SrGa2P4O14 (space group P-1) by r2SCAN meta-GGA => electron density-of-states effective mass 0.51 mₑ, CB effective density of states at 300 K 9e+18 cm⁻³, energy separation between the two lowest conduction bands 1.73 eV, hole effective mass mp* 5.2 mₑ, hole density-of-states effective mass 6.8 mₑ, effective density of states for holes at T = 300 K 4.4e+20 cm⁻³